DFT results

formula & space group & system & theory & remark & semilocal electron affinity [eV] & semilocal ionisation energy [eV] & experiment \\
\hline
(010) monoclinic InNbO$_4$ surface & - & - & r2SCAN+rVV10 & - & 3.46 & 7.25 & - \\
orthorhombic CaZrO3 & Pnma & (010) surface & r2SCAN+rVV10 & from the mean of two faces 1.3 eV apart; about 1.2 eV more on a face of like energy & 1.09 & 5.68 & - \\
(100) rock-salt SrO surface & - & - & r2SCAN+rVV10 & - & 0.24 & 3.99 & SrO (Fm-3m): electron affinity 1 eV \\
(001) Cd$_2$Sn$_2$As$_3$P surface & C2 & - & r2SCAN+rVV10 & about 0.4 eV more on a face of like energy & 4.57 & 4.75 & - \\
(010) GaAsSe$_3$ surface & Cmc2$_1$ & - & r2SCAN+rVV10 & - & 4.38 & 5.54 & - \\
(10-1) Ba$_2$SiTe$_4$ surface & P2$_1$/m & - & r2SCAN+rVV10 & - & 2.75 & 4.16 & - \\
(110) Cd$_3$ZnTe$_4$ surface & I-42m & - & r2SCAN+rVV10 & - & 4.05 & 5.45 & - \\
RbSbF5 & P1 & (011) surface & r2SCAN+rVV10 & - & 3.92 & 7.66 & - \\
(110) chalcopyrite MgSiAs$_2$ surface & - & - & r2SCAN+rVV10 & - & 3.89 & 5.32 & - \\
(100) β-CsBiS$_2$ surface & - & - & r2SCAN+rVV10 & about 0.3 eV less on a face of like energy & 2.28 & 4.21 & - \\
(01-12) Ba$_2$SrTeO$_6$ surface & R-3 & - & DFT (r2SCAN) & from the mean of two faces 0.8 eV apart; about 1.3 eV less on a face of like energy & 0.48 & 4.84 & - \\
(010) Ba$_3$SrN$_2$F$_2$ surface & Cm & - & DFT (r2SCAN) & - & 0.49 & 2.01 & - \\